Task: estimate the r²SCAN result for O2Si (P3_121, trigonal) (low-quartz structure, compression ∥ [10-10], zero lateral and shear stresses).
Answer: lateral strain ε_lat normal to the plane containing the load axis and [-12-10] at 12% longitudinal compressive strain 1.1 %, lateral strain ε_lat normal to the plane containing the load axis and [-12-10] at 14% longitudinal compressive strain 1.5 %, lateral strain ε_lat normal to the plane containing the load axis and [-12-10] at 16% longitudinal compressive strain 2.0 %, lateral strain ε_lat normal to the plane containing the load axis and [-12-10] at 18% longitudinal compressive strain 2.6 %, lateral strain ε_lat normal to the plane containing the load axis and [-12-10] at 20% longitudinal compressive strain 3.5 % and lateral strain ε_lat normal to the plane containing the load axis and [-12-10] at 22% longitudinal compressive strain 5.1 %